First-principles data

We ran r²SCAN on AlTaO₄ (P2₁/c, monoclinic) and found that its square root of the a-axis mean-square displacement of Al at 298 K is 0.061 angstrom, its √⟨u_b²⟩ of Al at 298 K is 0.070 angstrom, its u_rms of Al along c at 298 K is 0.070 angstrom, its square root of the a-axis mean-square displacement of Ta at 298 K is 0.059 angstrom, its √⟨u_b²⟩ of Ta at 298 K is 0.063 angstrom and its u_rms of Ta along c at 298 K is 0.064 angstrom.
When Ba₂CuZn₂P₃ (P6₃/mmc, hexagonal) is calculated with r²SCAN, the u_rms of Ba along c at 298 K is 0.094 angstrom, the √⟨u_⊥c²⟩ of Ba at 298 K is 0.091 angstrom, the u_rms of Cu along c at 298 K is 0.094 angstrom, the √⟨u_⊥c²⟩ of Cu at 298 K is 0.097 angstrom, the u_rms of Zn along c at 298 K is 0.097 angstrom and the √⟨u_⊥c²⟩ of Zn at 298 K is 0.102 angstrom.